At the r2SCAN+U level, a (010) slab of Rb2NaMnO4 [#11] (O termination above Rb2NaMnO2) shows a surface energy of 0.43 J/m^2.
According to r2SCAN+rVV10, a (10-2) slab of K2NdP2S7 [#14] (K termination above S, from the bulk band edges) (remark: 4f levels left out) has an ionisation energy of 5.25 eV.
According to DFT-HSE06, a vacant Pd site (VPd) in Ta2Pd3Se8 [#55] (Wyckoff site 2a, x = 0, y = 0, z = 0) has an ε(2-/-) − Ev of 1.01 eV and an Ec − ε(2-/-) of 0.22 eV.
At the DFT-r2SCAN level, a (100) slab of Sr6Y2Al4O15 [#5] (O termination above O and SrYO, from the bulk band edges) shows a CBM depth below vacuum of 1.31 eV.